First-principles data

compound	space group	case	theory	remark	result
WSnS$_{2}$Te$_{2}$	Cm	ultrathin sheet, 3-layer-thick film	r2SCAN	-	density of electronic states g(E) within roughly 0.2 eV on either side of the Fermi level 0.357 states/eV per atom
Zr$_{2}$SiGeO$_{8}$	I-4m2	-	HSE06	-	ρ$_{calc}$ 5.034 g/cc; average nearest-neighbor distance ⟨d$_{NN}$⟩ 1.755 Å; a-axis lattice constant 6.662 Å; c 6.111 Å; average distance between Zr and its 4 nearest neighbours 2.132 Å
Nb$_{2}$AlC MAX phase	-	Ag incorporated on the Al sublattice, substituted fraction x = 1/8	r2SCAN	doubtful	energy of substitution 1.6 eV
RuB$_{2}$	Pmmn	-	r²SCAN+rVV10	doubtful: it includes the strain energy of another functional's geometry	E$_{f}$ -0.3 eV/atom
Cu6InO8	Fm-3m	-	r²SCAN+D3(BJ)	-	E$_{f}$ -0.9 eV/atom
RhPt$_{2}$	-	(001)-oriented film, about 12 Å thick, with nickel in place of the outermost platinum	HSE06	doubtful	work function Φ 4.8 eV
Ba$_{2}$UCu$_{2}$S$_{5}$	C2/m	neutral Li in an interstitial position, simulation box of 30 atoms	TASK	-	net magnetic moment of the simulation cell (spin only) 7 μB; highest spin magnetic moment among all atomic sites 2.385 μB
Cd3Hg5Te8	Cm	Bi substituting for Te (site 6 of 8), 1 in 16	r²SCAN+D3(BJ)-ATM	doubtful: the moment doesn't fit the electron count, so bands are partly filled on this k-mesh	computed energy gap between occupied and unoccupied states 0.000 eV
CaNi$_{2}$Ga	C2/m	Ti incorporated on the Ca sublattice (20-fold site), substituted fraction x = 1/9	r2SCAN	-	a-axis lattice constant 8.966 Å; b-axis lattice constant 5.174 Å; c 8.373 Å; average distance from the impurity site to the 20 nearest atoms 3.106 Å; volumetric strain based on volume per atom -1.603 %
RhAs	Pnma	(100) surface, 11.2 Å film	PBEsol	-	work function Φ 4.9 eV
Ir6InAl	P4/mmm	Au substituting for Ir (next to 4 In and 8 Ir), 1 in 24	r²SCAN+rVV10	-	density of electronic states g(E) within roughly 0.4 eV on either side of the Fermi level 0.910 states/eV per atom
Zr$_{2}$TiN	Immm	(100) face, 6.6 Å thick film	HSE06	-	computed bandgap 0.0 eV